Calculations on the etch step (*Ge)3GeF + H2O(g) → (*Ge)2GeF(OH) + *GeH (H2O breaking the Ge-Ge back bond) on Ge(111) with a monolayer of H (one on each outermost Ge atom) (lateral cell size: 1.25 nm²) with r2SCAN+rVV10 yield a change in the cell's outward dipole (at the transition state, from the surface before the step) of 0.19 e Å, a Hirshfeld charge of the reacting O atom (at the transition state) of -0.21 e, a Hirshfeld charge of the reacting H atom (at the transition state) of 0.01 e and a change in the cell's outward dipole (with the products adsorbed, from the surface before the step) of 0.13 e Å.

With r2SCAN+rVV10, we obtain for the reaction AsH3(g) → AsH2* + H* (dissociative adsorption; AsH2 goes to the Ga atom and H to the P atom) at two bonded surface atoms (bare Ga and bare P) on clean (110) GaP (computational cell spanning 1.25 nm^2) a change in the cell's outward dipole (at the transition state, from the surface before the step) of 0.21 e Å and a change in the cell's outward dipole (with the products adsorbed, from the surface before the step) of -0.04 e Å.

With r2SCAN+rVV10, we obtain for the reaction N-SiH2I* + H → N-SiHI* + H2 (hydrogen abstraction by a radical; following N-H* + SiH2I2 → N-SiH2I* + HI; the grafted Si is bonded to one NH of the surface) on (0001) surface of β-Si₃N₄ covered with NH₂ (6.0 nm⁻²) and NH (6.0 nm⁻²) (computational cell spanning 1.50 nm^2) a change in the cell's outward dipole (after the step, with any gaseous product gone, from the surface before the step) of -0.07 e Å.

Calculations on the etch step (*Ge)(*GeH)(*Si)Si(OH) + HBr(g) → (*Ge)(*GeH)(*Si)SiBr + H2O(g) (HBr replacing OH) on Si0.5Ge0.5(100), with OH on each dimer's Si and H on its Ge, on alternate sides of the row (at the Si that starts bonded to O at 1.66, Si at 2.36, Ge at 2.40 and Ge at 2.47 Å, whose 1.66 Å bond breaks, 1.22 nm² cell) with r2SCAN+rVV10 (remark: one random arrangement of the alloy) yield a change in the cell's outward dipole (at the transition state, from the surface before the step) of -0.26 e Å, a Hirshfeld charge of the reacting Si atom (at the transition state) of 0.15 e, a Hirshfeld charge of the reacting O atom (at the transition state) of -0.14 e, a Hirshfeld charge of the reacting Br atom (at the transition state) of -0.22 e, a Hirshfeld charge of the reacting H atom (at the transition state) of 0.14 e and a change in the cell's outward dipole (after the step, with any gaseous product gone, from the surface before the step) of -0.14 e Å.

With r2SCAN+rVV10, we obtain for the etch step (*O)2SiF2 + MeOH(g) → (*O)SiF2(OCH3) + *OH (MeOH breaking the Si-O back bond; once the site has reacted with 1 HF) on α-cristobalite SiO2(101) with 4.9 single silanols per nm² (1.63 nm² cell) a change in the cell's outward dipole (with the products adsorbed, from the surface before the step) of 0.31 e Å.

With r2SCAN+rVV10, we obtain for the etch step (*O)(*Si)(*SiH)SiH + F2(g) → (*O)(*SiH)SiHF + *SiF (F2 breaking the Si-Si back bond; O inserted in one of its back bonds) on Si(100)-(2×1), with one H on each dimer atom (1.18 nm² cell) a change in the cell's outward dipole (after the step, with any gaseous product gone, from the surface before the step) of -0.10 e Å.

With r2SCAN+rVV10, we obtain for the etch step *AlF2 + HF(g) → *AlF2-F + H (on 1 N) (HF splitting its H-F bond) on AlN(0001), with three F for every four top Al atoms (lateral cell size: 1.00 nm²) (remark: the polar slab has an unscreened field) a change in the cell's outward dipole (at the transition state, from the surface before the step) of -0.18 e Å.

Calculations on the etch step (*C)3SiF + HF(g) → (*C)2SiF2 + *CH (HF breaking the Si-C back bond) on 4H-SiC(0001), with one F on each top Si atom (0.98 nm² cell) with r2SCAN+rVV10 (remark: on the hexagonally stacked one of this polytype's two terraces) yield a change in the cell's outward dipole (with the products adsorbed, from the surface before the step) of 0.02 e Å.